We ran DFT (PBE) on Sc₃TiN₄ (Pm3̄m, No. 221) and found that its lattice constant a is 4.443 Å, its density is 4.521 g/cm³, its mean distance to the nearest neighbour is 2.222 Å, its shortest distance from Sc to its first shell of neighbours is 2.222 Å and its longest distance from Sc to its first shell of neighbours is 2.222 Å.
When CoRuGeSi (Pm, No. 6) is calculated with DFT (PBE), the magnetic moment is 0.1 μB per atom.
We ran CHGNet 0.3.0 (machine-learned potential) on Sr₃FeTeO₇ (I4mm, No. 107) and found that its bulk modulus is 90 GPa.
We ran PBE+D4 on Al₃PAs₂ (C222, No. 21) (remark: doubtful: it includes the strain energy of another functional's geometry) and found that its formation energy is -0.5 eV per atom.